We ran r2SCAN meta-GGA on AuAgMg<sub>4</sub>Ba<sub>2</sub>Si<sub>2</sub> in Amm2, #38 and found that its average distance between Ag and its 5 nearest neighbours is 2.848 angstrom.